DFT results

[PBE] Mo2SeTe3, 2D form, uniaxial ε = -1% along the shortest lattice translation: lateral strain ε_lat (in-plane) = 0.222 %
[revTPSS] Hf2N4RuZr in Pmmm, +0.8% biaxial strain parallel to (001): calculated Eg = 0.00 eV
[PBEsol] CoNiW4 in R-3m: mean atomic volume = 15.5 A^3/atom
[PBE] BGa2P4Sc in Pm, at a pressure of 8 GPa: mean atomic volume = 17.8 A^3/atom